DFT results

Crystal & Space group & System & Functional & Remark & Top optical phonon [cm⁻¹] \\
\hline
BeHg5Se4Te2 & P3m1, no. 156 & - & PET-OMAD-S (machine-learned potential) & without LO-TO splitting & 459 \\
Mg3Te4Zn & P-43m, no. 215 & (111) in-plane biaxial strain of +3% & PBEsol & without LO-TO splitting & 261 \\
ClIO2Tl2 & Pmm2, no. 25 & (001) in-plane biaxial strain of +1.2% & rVV10 & without LO-TO splitting & 489 \\
BaKO6Sc2 & P4/mmm, no. 123 & - & MACE-MPA-0 (machine-learned potential) & without LO-TO splitting & 533 \\
Al2In2Sb5Tl & Imm2, no. 44 & at a pressure of 1.5 GPa & PET-OMat-S (machine-learned potential) & without LO-TO splitting & 306 \\
Al4P3Sb & R3m & - & PBEsol & without LO-TO splitting & 438 \\
Ir3V2 & Immm, no. 71 & at a pressure of 12 GPa & r²SCAN & without LO-TO splitting & 297 \\
SiTe2 & I-42d & +1.6% uniaxial strain along [001] & PBEsol & without LO-TO splitting & 373 \\
BiF6NO2 & Cmmm, no. 65 & at a pressure of 1.5 GPa & rVV10 & without LO-TO splitting & 2317 \\
AlNaSe2 & C2/c, no. 15 & (001) in-plane biaxial strain of -0.8% & PBEsol & without LO-TO splitting & 409 \\
Cl4F2GeRb2 & I4/mmm, no. 139 & lattice fixed to that of Cs2GeF2Cl4 & PBEsol & without LO-TO splitting & 573 \\
AsGa4PSb2 & Pmm2, no. 25 & - & PET-OMat-S (machine-learned potential) & without LO-TO splitting & 309 \\
HZO & Pmn21, no. 31 & uniaxial strain ε = -1.5% along [100] & r²SCAN & without LO-TO splitting & 702 \\
NbPt2 & I4/mmm, no. 139 & - & MACE-MPA-0 (machine-learned potential) & without LO-TO splitting & 181 \\
Co2GeS4 & I-42m, no. 121 & lattice fixed to that of Mn2GeS4 & PET-OMat-S (machine-learned potential) & doubtful: it relaxed to a cell whose proportions differ from the given one's by over 8%; without LO-TO splitting & 318 \\
Sc2SnZn2 & Cmmm, no. 65 & - & PBEsol & without LO-TO splitting & 254 \\